Within r²SCAN, Al1 Bi1 S5 Sr2 [Cmc2$_1$] is found to have an electronic permittivity of 5.86, an ionic permittivity of 14.8, a refractive index of 2.42, a birefringence of 0.204, a reflectance below the gap of 0.172 and an electronic polarisability of 32.7 Å³ per formula unit. O8 V3 Zn2 [C2/m] was studied in HSE, where its electronic permittivity equals 5.13, its refractive index equals 2.26, its birefringence equals 0.431, its reflectance below the gap equals 0.150 and its electronic polarisability equals 19.1 Å³ per formula unit. Within HSE, BaSrNF [R3m] is found to have an electronic permittivity of 4.40, a refractive index of 2.10, a birefringence of 0.291, a reflectance below the gap of 0.125 and an electronic polarisability of 10.5 Å³ per formula unit. Within r2SCAN+U and HSE06, Ba3MgMo2O9 [C2] is found to have an electronic permittivity of 5.19, an ionic permittivity of 19.2, a refractive index of 2.28, a birefringence of 0.055, a reflectance below the gap of 0.152 and an electronic polarisability of 28.1 Å³ per formula unit. Within HSE, vivianite-type Ni$_3$(PO$_4$)$_2$·8H$_2$O is found to have an electronic permittivity of 2.67, a refractive index of 1.64, a birefringence of 0.054, a reflectance below the gap of 0.058 and an electronic polarisability of 24.3 Å³ per formula unit. Experimentally, Ni3(PO4)2·8H2O (C2/m) has a refractive index of 1.68 (arupite, at 589 nm, greatest principal value). In2SeS [P3m1] was studied in HSE, where its electronic permittivity equals 6.17, its refractive index equals 2.48, its birefringence equals 0.252, its reflectance below the gap equals 0.181 and its electronic polarisability equals 19.4 Å³ per formula unit. Within HSE, Ba3 O6 Te1 [P2$_1$/c] is found to have an electronic permittivity of 3.54, a refractive index of 1.88, a birefringence of 0.016, a reflectance below the gap of 0.094 and an electronic polarisability of 18.7 Å³ per formula unit. Within r²SCAN, Na5 O10 P3 [C2/c] is found to have an electronic permittivity of 2.23, an ionic permittivity of 5.12, a refractive index of 1.49, a birefringence of 0.032, a reflectance below the gap of 0.039 and an electronic polarisability of 16.1 Å³ per formula unit. Experimentally, Na5 O10 P3 (α) has a refractive index of 1.504 (at 589 nm, greatest principal value). Within HSE, lanarkite-type Pb$_2$O(SeO$_4$) is found to have an electronic permittivity of 3.90, a refractive index of 1.97, a birefringence of 0.094, a reflectance below the gap of 0.107 and an electronic polarisability of 15.6 Å³ per formula unit. Within r2SCAN and HSE06, Ba2ZnRhO6 [Fm-3m] is found to have an electronic permittivity of 7.00, an ionic permittivity of 25.3, a refractive index of 2.65, a birefringence of 0.000, a reflectance below the gap of 0.204 and an electronic polarisability of 20.9 Å³ per formula unit. Ag2 Al1 F7 Ni1 [Imma] was studied in HSE, where its electronic permittivity equals 2.42, its refractive index equals 1.55, its birefringence equals 0.010, its reflectance below the gap equals 0.047 and its electronic polarisability equals 10.5 Å³ per formula unit. Within r²SCAN, Mg1 O4 Rh1 Sc1 [Imma] is found to have an electronic permittivity of 4.78, an ionic permittivity of 7.33, a refractive index of 2.19, a birefringence of 0.233, a reflectance below the gap of 0.139 and an electronic polarisability of 10.6 Å³ per formula unit. Within r²SCAN, Ba3 O20 Si4 Te1 Zn6 [C2/m] is found to have an electronic permittivity of 3.20, an ionic permittivity of 8.54, a refractive index of 1.79, a birefringence of 0.032, a reflectance below the gap of 0.080 and an electronic polarisability of 45.5 Å³ per formula unit. In2 Ni1 O6 Sn1 [R3] was studied in r2SCAN+U and HSE06, where its electronic permittivity equals 4.20, its ionic permittivity equals 6.89, its refractive index equals 2.05, its birefringence equals 0.046, its reflectance below the gap equals 0.118 and its electronic polarisability equals 14.6 Å³ per formula unit. Within r²SCAN, BaMgF4 [Cmc21] is found to have an electronic permittivity of 2.23, an ionic permittivity of 8.34, a refractive index of 1.49, a birefringence of 0.028, a reflectance below the gap of 0.039 and an electronic polarisability of 6.02 Å³ per formula unit. As measured, it has a refractive index of 1.4604 (single crystal, middle principal value). Au1 O1 [P2$_1$/c] was studied in HSE, where its electronic permittivity equals 8.19, its refractive index equals 2.86, its birefringence equals 0.638, its reflectance below the gap equals 0.233 and its electronic polarisability equals 4.97 Å³ per formula unit. Within HSE, P2 Se6 Sr2 [P2$_1$/c] is found to have an electronic permittivity of 5.57, a refractive index of 2.36, a birefringence of 0.053, a reflectance below the gap of 0.164 and an electronic polarisability of 38.4 Å³ per formula unit. Within r2SCAN and r2SCAN+rVV10, P2 S6 Ti1 [Fdd2] is found to have an electronic permittivity of 5.89, an ionic permittivity of 4.16, a refractive index of 2.43, a birefringence of 0.578, a reflectance below the gap of 0.173 and an electronic polarisability of 33.1 Å³ per formula unit. Au2 Se4 Si1 Sr1 [I222] was studied in HSE, where its electronic permittivity equals 6.51, its refractive index equals 2.55, its birefringence equals 0.334, its reflectance below the gap equals 0.191 and its electronic polarisability equals 32.0 Å³ per formula unit. K2NiF6 [Fm-3m] was studied in r2SCAN+U, where its electronic permittivity equals 2.29, its ionic permittivity equals 2.53, its refractive index equals 1.51, its birefringence equals 0.000, its reflectance below the gap equals 0.042 and its electronic polarisability equals 9.35 Å³ per formula unit. K3NaCr2O8 [P-3m1] was studied in r²SCAN, where its electronic permittivity equals 2.71, its ionic permittivity equals 5.85, its refractive index equals 1.65, its birefringence equals 0.014, its reflectance below the gap equals 0.060 and its electronic polarisability equals 19.0 Å³ per formula unit. Experimentally, it has a refractive index of 1.7278 (hexagonal, at 589 nm, in the basal plane). Within r2SCAN and r2SCAN+rVV10, IO2 [P21/c] is found to have an electronic permittivity of 5.19, an ionic permittivity of 11.9, a refractive index of 2.28, a birefringence of 0.397, a reflectance below the gap of 0.152 and an electronic polarisability of 6.61 Å³ per formula unit. Within r²SCAN, Ba2LaZn2TaO8 [P4/mmm] is found to have an electronic permittivity of 4.64, an ionic permittivity of 92.7, a refractive index of 2.15, a birefringence of 0.007, a reflectance below the gap of 0.134 and an electronic polarisability of 25.2 Å³ per formula unit. Dy2O2(CN2) [P-3m1] was studied in HSE, where its electronic permittivity equals 3.69, its refractive index equals 1.92, its birefringence equals 0.289, its reflectance below the gap equals 0.099 and its electronic polarisability equals 10.9 Å³ per formula unit.